Within HSE06, the (100) surface of CaAlSiN3 (P2_1) (thickness t = 4.9 Å) is found to have a VBM depth below vacuum of 3.91 eV.
Within r²SCAN+D3(BJ), a 2D sheet of In2Ga4Te3S3 (Cm) (2 monolayers) (remark: doubtful) is found to have a VBM depth below vacuum of 5.82 eV.
The (001) surface of K2Ag2GeS4 (Fddd) (thickness t = 20.7 Å) was studied in LDA, where its VBM depth below vacuum equals 5.15 eV.
Within HSE06, the (001) surface of Ga4SiO8 (C2/m) (thickness t = 22.6 Å) is found to have a VBM depth below vacuum of 7.71 eV.